Calculated properties

DFT (PBEsol) gives Ag2YGaGeO6 [No. 5] a cell volume per atom of 14 Å^3/atom.
DD-RSH-CAM gives Li2PdS2 [Cmc21] a computed direct band gap of 2.640 eV.
PET-MAD-S 1.6 (machine-learned potential) gives Ba3SiBr2 [Immm] a lowest zone-centre optic mode frequency (negative when imaginary) of 47.99 cm⁻¹.
r2SCAN meta-GGA predicts that BaSrGeAs2 [No. 4] (+0.75% biaxial strain in the (001) plane) has a maximum first-shell bond length around barium of 3.820 Å and an out-of-plane strain normal to (001) of -0.332 %.
HSE06 hybrid DFT gives ZrNb3Co [R3m] (remark: doubtful: it includes the strain energy of another functional's geometry) a formation energy from the elements of 0.3 eV/atom.
DFT-LDA gives TlCaSbCl6 [No. 149] (remark: doubtful: it relaxed to a cell whose proportions differ from the given one's by over 8%) a cell volume per atom of 29 Å^3/atom.
HSE06 hybrid DFT gives Pd2Ag [I4/mmm] a computed energy band gap of 0.0 eV.
mBEEF predicts that Rh3Co4Ni [No. 25] (remark: doubtful: it includes the strain energy of another functional's geometry) has a formation energy from the elements of 0.0 eV/atom.
HSE06 hybrid DFT gives PbCd3SeTe3 [No. 25] a length of lattice vector a of 4.710 Å, a b-axis length of 9.253 Å, a length of lattice vector c of 6.704 Å, a mass density of 5.718 g/cm3, an average nearest-neighbour interatomic distance of 2.796 Å and a shortest Se–neighbor distance in the first coordination shell of 2.691 Å.
MACE-MPA-0 (machine-learned potential) predicts that HfPt6Ag [No. 65] (Cmmm order) has an aggregate shear-wave velocity VS of 1.994 km/s and an elastic-constant Debye temperature TD of 263.0 K.
Experimentally, NbAl3 (I4/mmm) has a = 3.841, c = 8.609 Å (D0_22). Experimentally, NbAl3 (tetragonal, I4/mmm) has a density of 4.46 g/cm³ (theoretical density). r2SCAN meta-GGA predicts that D022 NbAl3 has a length of lattice vector a of 3.830 Å, a length of lattice vector c of 8.569 Å, a mass density of 4.593 g/cm3 and an average nearest-neighbour interatomic distance of 2.708 Å.
SevenNet-0 (machine-learned potential) predicts that CoNi2Si3 [No. 123] (remark: doubtful: it relaxed to a cell whose proportions differ from the given one's by over 8%) has a single-crystal elastic constant C44 of 46.14 GPa and a VRH Poisson's ratio of 0.420.
PET-OMat-S (machine-learned potential) predicts that Cd7Se6Te [No. 12] has a cell volume per atom of 25 Å^3/atom.
DFT (PBEsol) predicts that half-Heusler VCoGe has a Hill-averaged shear modulus GH of 95.56 GPa, a Young's modulus (Voigt–Reuss–Hill average) of 246.6 GPa, a ΔE relative to P4/nmm of -352.4 meV per atom, a VRH Poisson's ratio of 0.290 and a longitudinal sound velocity vl (polycrystalline) of 6.565 km/s.
r2SCAN meta-GGA predicts that a 2D sheet of BiOF has a formation energy from the elements of -1.9 eV/atom.
HSE06 hybrid DFT predicts that In3GaP2As2 [No. 38] has a length of lattice vector a of 4.158 Å, a b-axis length of 8.348 Å, a length of lattice vector c of 11.81 Å, a mass density of 5.069 g/cm3 and an average nearest-neighbour interatomic distance of 2.502 Å.